Calculated properties

ωB97X-D3(BJ) run on gaseous SiCl3(NEt2), name: trichloro(diethylamino)silane finished: largest Cl-Si-N angle = 114 degrees
ωB97X-D3(BJ) run on gaseous SiCl4(NHMe2), name: tetrachloro(dimethylamine)silicon finished: largest Cl-Si-N angle = 179 degrees
ωB97X-D3(BJ) run on gaseous SiCl3(NH2), name: aminotrichlorosilane finished: largest Cl-Si-N angle = 115 degrees